Computed values

With r2SCAN meta-GGA, we obtain for BaIn₄ [I4/mmm] a mean E_vac for a set of vacancies of 0.79 eV.

With r2SCAN meta-GGA, we obtain for MnIr8 [I4/mmm] a mean E_vac for a set of vacancies of 1.89 eV.

Calculations on C11b HfPd₂ with r2SCAN meta-GGA yield a mean E_vac for a set of vacancies of 1.96 eV.

With r2SCAN meta-GGA, we obtain for Sr₄ZnSi₃ [Pmm2] a mean E_vac for a set of vacancies of 1.24 eV.

With GGA-PBEsol, we obtain for LaAuSb₂ [P4/nmm] a mean E_vac for a set of vacancies of 1.16 eV.

With r2SCAN meta-GGA, we obtain for LaLuIr4 [F-43m] a mean E_vac for a set of vacancies of 1.60 eV.

Calculations on LuPt [Pnma] with r2SCAN meta-GGA yield a mean E_vac for a set of vacancies of 1.93 eV.

Calculations on Sc2Fe3Ir [P63/mmc] with r2SCAN meta-GGA yield a mean E_vac for a set of vacancies of 2.68 eV.

With r2SCAN meta-GGA, we obtain for Hf₅MoSi₄ [P4/m] a mean E_vac for a set of vacancies of 2.62 eV.

With r2SCAN meta-GGA, we obtain for GdFe₂Si₂ [I4/mmm] a mean E_vac for a set of vacancies of 2.31 eV.

With r2SCAN meta-GGA, we obtain for Heusler Ni₂TiIn a mean E_vac for a set of vacancies of 0.86 eV.

Calculations on AgIn2 [Fm-3m] with r2SCAN meta-GGA yield a mean E_vac for a set of vacancies of 0.62 eV.

Calculations on Hf₂Ta₂Al₃ [P6/mmm] with r2SCAN meta-GGA yield a mean E_vac for a set of vacancies of 2.52 eV.

With r2SCAN meta-GGA, we obtain for MnCo7 [Im-3m] a mean E_vac for a set of vacancies of 1.65 eV.

With r2SCAN meta-GGA, we obtain for La₃NiZn₃ [Imm2] a mean E_vac for a set of vacancies of 0.85 eV.

With r2SCAN meta-GGA, we obtain for Hf2FeSi2 [C2/m] a mean E_vac for a set of vacancies of 2.21 eV.

Calculations on MnCoGa [P-3m1] with r2SCAN meta-GGA yield a mean E_vac for a set of vacancies of 0.69 eV.

Calculations on Mn₂Fe₃Co₆Ge [Immm] with r2SCAN meta-GGA yield a mean E_vac for a set of vacancies of 1.75 eV.

Calculations on ScTiSb [P4/nmm] with r2SCAN+rVV10 yield a mean E_vac for a set of vacancies of 1.95 eV.

Calculations on Hf₂AlSi₂ [P4/mbm] with r2SCAN meta-GGA yield a mean E_vac for a set of vacancies of 0.99 eV.

With r2SCAN meta-GGA, we obtain for CaNiGa4 [Cmcm] a mean E_vac for a set of vacancies of 0.90 eV.

With r2SCAN meta-GGA, we obtain for LaNiZn [P6̄2m] a mean E_vac for a set of vacancies of 0.75 eV.

Calculations on Y₄Ni₃Bi₈ [P4̄2m] with r2SCAN+rVV10 yield a mean E_vac for a set of vacancies of 0.53 eV.

With r2SCAN meta-GGA, we obtain for CaCu2Ge2 [I4/mmm] a mean E_vac for a set of vacancies of 1.46 eV.